First-principles data

r²SCAN with half a core hole gives an O atom (of a hydroxyl; neighbours Zn at 2.04 Å (which has 4 O), Zn at 2.08 Å (4 O), Zn at 2.15 Å (4 O); H at 0.983 Å; 0.98 Å from the defect) at interstitial H (charge +1; as a hydroxyl; nearest metals Zn at 2.4 Å, Zn at 2.5 Å, Zn at 2.5 Å, Ga at 3.0 Å and Zn at 3.0 Å) in amorphous oxide of Ga and Zn in the atomic ratio 1:1 (broadened by 1 eV, energy scale aligned to the experimental peak of ZnO) (remark: not checked against measurements; a learned potential made the glass) a peak cross-section of the O K-edge absorption (the only peak) of 1.63 Mb. r²SCAN with a full core hole predicts that an O atom (neighbours Ga at 1.84 Å (which has 4 O), In at 2.10 Å (4 O), In at 2.14 Å (4 O); 3.48 Å from the defect) at an O vacancy (charge 0; the missing O was bonded to 3 In and 1 Zn; nearest metals In at 1.7 Å, Zn at 2.0 Å, In at 2.5 Å, In at 2.9 Å and In at 2.9 Å) in low-density a-InGaZnO4 model with ρ = 5.53 g·cm⁻³ (broadened by 1 eV, energy scale aligned to the experimental peak of ZnO) (remark: not checked against measurements; a learned potential made the glass) has a peak cross-section of the O K-edge absorption (1st of 3 peaks) of 0.94 Mb, a peak cross-section of the O K-edge absorption (2nd of 3 peaks) of 0.90 Mb and a peak cross-section of the O K-edge absorption (3rd of 3 peaks) of 0.57 Mb. LAK with a full core hole on r²SCAN geometries gives an O atom (neighbours In at 2.07 Å (which has 5 O), In at 2.07 Å (6 O), In at 2.26 Å (6 O), In at 2.48 Å (6 O); 2.74 Å from the defect) at an O vacancy (charge +2; the missing O was bonded to 1 In and 2 Zn; nearest metals In at 2.2 Å, Zn at 2.3 Å, Zn at 2.5 Å, In at 3.2 Å and In at 3.7 Å) in amorphous In-Zn oxide (In:Zn = 5:1) (1 eV broadening, energy scale calibrated to ZnO's measured peak) (remark: not checked against measurements; a learned potential made the glass) a peak cross-section of the O K-edge absorption (1st of 3 peaks) of 0.89 Mb, a peak cross-section of the O K-edge absorption (2nd of 3 peaks) of 0.84 Mb and a peak cross-section of the O K-edge absorption (3rd of 3 peaks) of 0.36 Mb. LAK with a full core hole on r²SCAN geometries gives an O atom (neighbours Ga at 1.85 Å (which has 4 O), Ga at 1.89 Å (4 O), Ga at 1.89 Å (4 O)) in amorphous oxide of In and Ga in the atomic ratio 1:5 (non-defective cell, melt-quench realization 4, spectrum broadened by 1 eV, photon energies calibrated using the experimental ZnO peak) (remark: not checked against measurements; a learned potential made the glass) a peak cross-section of the O K-edge absorption (1st of 3 peaks) of 1.44 Mb, a peak cross-section of the O K-edge absorption (2nd of 3 peaks) of 0.83 Mb and a peak cross-section of the O K-edge absorption (3rd of 3 peaks) of 0.43 Mb. r²SCAN with half a core hole gives an O atom (neighbours Ga at 1.91 Å (which has 5 O), In at 2.04 Å (5 O), In at 2.07 Å (5 O); 3.92 Å from the defect) at an O vacancy (charge +2; the missing O was bonded to 3 In and 1 Ga; nearest metals Ga at 1.8 Å, In at 2.1 Å, In at 2.1 Å, In at 2.6 Å and Ga at 3.8 Å) in amorphous oxide of In and Ga in the atomic ratio 2:1 (broadened by 1 eV, energy scale aligned to the experimental peak of ZnO) (remark: not checked against measurements; a learned potential made the glass; includes a lasting rearrangement of the glass) a peak cross-section of the O K-edge absorption (1st of 4 peaks) of 0.95 Mb, a peak cross-section of the O K-edge absorption (2nd of 4 peaks) of 0.86 Mb, a peak cross-section of the O K-edge absorption (3rd of 4 peaks) of 0.84 Mb and a peak cross-section of the O K-edge absorption (4th of 4 peaks) of 0.56 Mb. LAK with a full core hole on r²SCAN geometries gives an O atom (neighbours In at 2.06 Å (which has 5 O), In at 2.07 Å (5 O), In at 2.15 Å (6 O)) in a-InGaZnO (In:Ga:Zn = 3:2:1) (non-defective cell, melt-quench realization 8, spectrum broadened by 1 eV, photon energies calibrated using the experimental ZnO peak) (remark: not checked against measurements; a learned potential made the glass) a peak cross-section of the O K-edge absorption (1st of 4 peaks) of 0.81 Mb, a peak cross-section of the O K-edge absorption (2nd of 4 peaks) of 0.78 Mb, a peak cross-section of the O K-edge absorption (3rd of 4 peaks) of 0.60 Mb and a peak cross-section of the O K-edge absorption (4th of 4 peaks) of 0.34 Mb. r²SCAN with a full core hole gives an O atom (neighbours Zn at 1.96 Å (which has 5 O), In at 2.10 Å (6 O), In at 2.22 Å (6 O)) in a-InGaZnO (In:Ga:Zn = 3:1:2) (non-defective cell, melt-quench realization 6, spectrum broadened by 1 eV, photon energies calibrated using the experimental ZnO peak) (remark: not checked against measurements; a learned potential made the glass) a peak cross-section of the O K-edge absorption (1st of 3 peaks) of 0.85 Mb, a peak cross-section of the O K-edge absorption (2nd of 3 peaks) of 0.59 Mb and a peak cross-section of the O K-edge absorption (3rd of 3 peaks) of 0.69 Mb. r²SCAN with half a core hole gives an O atom (neighbours Zn at 1.90 Å (which has 4 O), Zn at 1.92 Å (5 O), In at 2.17 Å (6 O), Zn at 2.50 Å (5 O)) in amorphous In-Ga-Zn oxide (In:Ga:Zn = 2:1:3) (defect-free, quenched sample 1, 1 eV broadening, energy scale calibrated to ZnO's measured peak) (remark: not checked against measurements; a learned potential made the glass) a peak cross-section of the O K-edge absorption (1st of 2 peaks) of 0.74 Mb and a peak cross-section of the O K-edge absorption (2nd of 2 peaks) of 0.94 Mb. r²SCAN with half a core hole predicts that an O atom (neighbours Zn at 1.97 Å (which has 5 O), Ga at 1.98 Å (5 O), In at 2.24 Å (5 O), In at 2.41 Å (5 O)) in amorphous In-Ga-Zn oxide (In:Ga:Zn = 2:3:1) (defect-free, quenched sample 4, 1 eV broadening, energy scale calibrated to ZnO's measured peak) (remark: not checked against measurements; a learned potential made the glass) has a peak cross-section of the O K-edge absorption (1st of 4 peaks) of 1.01 Mb, a peak cross-section of the O K-edge absorption (2nd of 4 peaks) of 0.95 Mb, a peak cross-section of the O K-edge absorption (3rd of 4 peaks) of 0.84 Mb and a peak cross-section of the O K-edge absorption (4th of 4 peaks) of 0.54 Mb. r²SCAN with a full core hole predicts that an O atom (neighbours Ga at 2.02 Å (which has 4 O), In at 2.10 Å (5 O), Ga at 2.20 Å (5 O), In at 2.23 Å (5 O); 2.4 Å from the defect) at an O vacancy (charge 0; the missing O was bonded to 3 In and 1 Ga; nearest metals Ga at 1.8 Å, In at 2.0 Å, In at 2.0 Å, In at 2.8 Å and In at 3.6 Å) in amorphous oxide of In and Ga in the atomic ratio 1:2 (broadened by 1 eV, energy scale aligned to the experimental peak of ZnO) (remark: not checked against measurements; a learned potential made the glass) has a peak cross-section of the O K-edge absorption (1st of 3 peaks) of 1.23 Mb, a peak cross-section of the O K-edge absorption (2nd of 3 peaks) of 0.65 Mb and a peak cross-section of the O K-edge absorption (3rd of 3 peaks) of 0.38 Mb. r²SCAN with half a core hole predicts that an O atom (of a hydroxyl; neighbours Ga at 1.89 Å (which has 4 O), In at 2.22 Å (6 O); H at 0.966 Å; 0.97 Å from the defect) at interstitial H (charge +1; as a hydroxyl; nearest metals Ga at 2.5 Å, In at 2.7 Å, In at 3.0 Å, In at 3.3 Å and Zn at 3.5 Å) in a-InGaZnO (In:Ga:Zn = 2:1:1) (broadened by 1 eV, energy scale aligned to the experimental peak of ZnO) (remark: not checked against measurements; a learned potential made the glass) has a peak cross-section of the O K-edge absorption (1st of 2 peaks) of 1.35 Mb and a peak cross-section of the O K-edge absorption (2nd of 2 peaks) of 0.90 Mb. r²SCAN with half a core hole gives an O atom (neighbours Ga at 1.89 Å (which has 6 O), Ga at 1.89 Å (4 O), Ga at 1.94 Å (4 O)) in amorphous oxide of Ga and Zn in the atomic ratio 5:1 (non-defective cell, melt-quench realization 6, spectrum broadened by 1 eV, photon energies calibrated using the experimental ZnO peak) (remark: not checked against measurements; a learned potential made the glass) a peak cross-section of the O K-edge absorption (1st of 4 peaks) of 1.14 Mb, a peak cross-section of the O K-edge absorption (2nd of 4 peaks) of 1.08 Mb, a peak cross-section of the O K-edge absorption (3rd of 4 peaks) of 0.91 Mb and a peak cross-section of the O K-edge absorption (4th of 4 peaks) of 0.50 Mb. r²SCAN with a full core hole gives an O atom (neighbours Ga at 1.88 Å (which has 4 O), Zn at 1.94 Å (4 O), Zn at 2.00 Å (4 O), Zn at 2.01 Å (4 O)) in amorphous oxide of Ga and Zn in the atomic ratio 1:5 (non-defective cell, melt-quench realization 7, spectrum broadened by 1 eV, photon energies calibrated using the experimental ZnO peak) (remark: not checked against measurements; a learned potential made the glass) a peak cross-section of the O K-edge absorption (the only peak) of 1.40 Mb. LAK with a full core hole on r²SCAN geometries gives an O atom (neighbours In at 2.07 Å (which has 5 O), In at 2.12 Å (5 O), In at 2.16 Å (5 O)) in amorphous oxide of In and Zn in the atomic ratio 2:1 (non-defective cell, melt-quench realization 7, spectrum broadened by 1 eV, photon energies calibrated using the experimental ZnO peak) (remark: not checked against measurements; a learned potential made the glass) a peak cross-section of the O K-edge absorption (1st of 5 peaks) of 0.95 Mb, a peak cross-section of the O K-edge absorption (2nd of 5 peaks) of 0.84 Mb, a peak cross-section of the O K-edge absorption (3rd of 5 peaks) of 0.75 Mb, a peak cross-section of the O K-edge absorption (4th of 5 peaks) of 0.43 Mb and a peak cross-section of the O K-edge absorption (5th of 5 peaks) of 0.37 Mb. LAK with a full core hole on r²SCAN geometries gives an O atom (of a hydroxyl; neighbours Ga at 1.84 Å (which has 4 O), Zn at 2.05 Å (4 O); H at 0.981 Å; 0.98 Å from the defect) at interstitial H (charge +1; as a hydroxyl; nearest metals Ga at 2.4 Å, Zn at 2.5 Å, Ga at 3.1 Å, Ga at 3.2 Å and Ga at 3.3 Å) in a-InGaZnO (In:Ga:Zn = 1:4:1) (broadened by 1 eV, energy scale aligned to the experimental peak of ZnO) (remark: not checked against measurements; a learned potential made the glass; includes a lasting rearrangement of the glass) a peak cross-section of the O K-edge absorption (1st of 2 peaks) of 1.40 Mb and a peak cross-section of the O K-edge absorption (2nd of 2 peaks) of 0.39 Mb. r²SCAN with a full core hole predicts that an O atom (neighbours Zn at 1.93 Å (which has 3 O), In at 2.19 Å (6 O), In at 2.20 Å (6 O), In at 2.32 Å (5 O); 2.56 Å from the defect) at an O vacancy (charge +2; the missing O was bonded to 2 In and 2 Zn; nearest metals Zn at 2.4 Å, In at 2.5 Å, Zn at 2.7 Å, In at 2.8 Å and Zn at 2.9 Å) in amorphous oxide of In and Zn in the atomic ratio 1:1 (broadened by 1 eV, energy scale aligned to the experimental peak of ZnO) (remark: not checked against measurements; a learned potential made the glass) has a peak cross-section of the O K-edge absorption (1st of 6 peaks) of 1.03 Mb, a peak cross-section of the O K-edge absorption (2nd of 6 peaks) of 0.71 Mb, a peak cross-section of the O K-edge absorption (3rd of 6 peaks) of 0.64 Mb, a peak cross-section of the O K-edge absorption (4th of 6 peaks) of 0.67 Mb, a peak cross-section of the O K-edge absorption (5th of 6 peaks) of 0.42 Mb and a peak cross-section of the O K-edge absorption (6th of 6 peaks) of 0.42 Mb. r²SCAN with a full core hole predicts that an O atom (neighbours Ga at 1.87 Å (which has 4 O), Ga at 1.87 Å (4 O), Zn at 1.92 Å (4 O); 3.9 Å from the defect) at an O vacancy (charge 0; the missing O was bonded to 3 Ga; nearest metals Ga at 1.4 Å, Ga at 2.2 Å, Ga at 2.8 Å, Zn at 3.3 Å and Ga at 3.3 Å) in amorphous Ga-Zn oxide (Ga:Zn = 2:1) (1 eV broadening, energy scale calibrated to ZnO's measured peak) (remark: not checked against measurements; a learned potential made the glass) has a peak cross-section of the O K-edge absorption (1st of 3 peaks) of 1.26 Mb, a peak cross-section of the O K-edge absorption (2nd of 3 peaks) of 0.81 Mb and a peak cross-section of the O K-edge absorption (3rd of 3 peaks) of 0.67 Mb. r²SCAN with a full core hole gives an O atom (neighbours In at 2.00 Å (which has 5 O), In at 2.07 Å (5 O), In at 2.12 Å (5 O)) in amorphous form of In2O3 (non-defective cell, melt-quench realization 5, spectrum broadened by 1 eV, photon energies calibrated using the experimental ZnO peak) (remark: not checked against measurements; a learned potential made the glass) a peak cross-section of the O K-edge absorption (1st of 4 peaks) of 1.04 Mb, a peak cross-section of the O K-edge absorption (2nd of 4 peaks) of 0.56 Mb, a peak cross-section of the O K-edge absorption (3rd of 4 peaks) of 0.76 Mb and a peak cross-section of the O K-edge absorption (4th of 4 peaks) of 0.40 Mb.